Calculated properties

crystal  space group  case  functional  remark  result
1T-HfS₂  P3̄m1  +1.2% [11̄00] uniaxial strain  r²SCAN+rVV10  -  E_strain 1.385 meV per atom; uniaxial stress (tension positive) 1.734 GPa
TaTiGe₂Si₂  C2/m  -  MACE-MPA-0 (machine-learned potential)  without LO-TO splitting  highest phonon wavenumber at q = 0 (without LO–TO splitting) 269 1/cm
ordered ZnS₀.₅Se₀.₂₅Te₀.₂₅  P3m1  -  GGA-PBEsol  -  elastic tensor component C33 125.7 GPa; elastic tensor component C44 23.92 GPa; ν_VRH 0.305; longitudinal wave velocity of the polycrystalline aggregate 4.556 km/s; S-wave velocity of the polycrystalline material 2.413 km/s; Debye characteristic temperature from elastic data 286.4 K
Ta₆O  C2/m  biaxially strained by -2.4% in the (001) plane  GGA-PBEsol  -  D(E) averaged from about 0.2 eV below to about 0.2 eV above EF 0.522 states/eV per atom; E_strain 20.58 meV per atom; average in-plane stress (tensile positive) -8.906 GPa